Crystal, Symmetry, Method, θ_D from elastic constants [K], measured
BrCl₂Rb, "R3̄m, rhombohedral", HISS, 128.5, -
SeSnZn, "P3m1, trigonal", LDA, 249.6, -
Mo₂Si₈TiW, "Pmmm, orthorhombic", PBEsol, 695.5, -
As₃B₂Ga₂Sb, "Cm, monoclinic", PBEsol, 391.1, -
BaHgSn, "P6̄m2, hexagonal", HSE06, 177.1, -
Hf₂Si₆Ti, "C222, orthorhombic", PBEsol, 529.2, -
calcium wolframate, "P2/c, monoclinic", PET-OMAD-S (machine-learned potential), 329.7, "CaWO4 (tetragonal, I41/a): Debye temperature 349.5 K (293 K, from elastic constants, Hill average of single-crystal elastic constants)"
Ge₄N₃P₅, "R3, rhombohedral", PET-OMAD-S (machine-learned potential), 409.8, -
O₈Sn₃V, "Immm, orthorhombic", MACE-MPA-0 (machine-learned potential), 515.4, -
Br₆CaSbTl, "P312, trigonal", PBEsol, 109.7, -
KLiTa2O6, Pmm2, PBEsol, 536.8, -
Al₂MgNiZn₂Zr₃, "Amm2, orthorhombic", PBEsol, 451.1, -
MgHf2Ti, P4/mmm, HSE06, 298.5, -
BrCa₂Sb, "R3̄m, rhombohedral", PBEsol, 209.9, -
LiCoBr4, I-4, PET-OMat-S (machine-learned potential), 90.08, -
BaCa₄O₅, "C2/m, monoclinic", SevenNet-0 (machine-learned potential), 477.0, -
As₂NiPt, "P3̄m1, trigonal", PBEsol, 253.9, -
Pb6Se5, C2/m, PET-OMat-S (machine-learned potential), 141.1, -
I₄LiNa₃, "I4̄2m, tetragonal", PBEsol, 78.34, -
LaLuCu2O2Se2, P4mm, PBEsol, 263.0, -
Br₆PbSrTl₂, "R3, rhombohedral", SevenNet-l3i5 (machine-learned potential), 99.10, -
Mg₂O₃Sr, "P3̄m1, trigonal", PBEsol, 608.6, -
Ti2W2C3, C2/m, PBEsol, 594.0, -
Cu₂NbZr, "P4mm, tetragonal", PBEsol, 307.6, -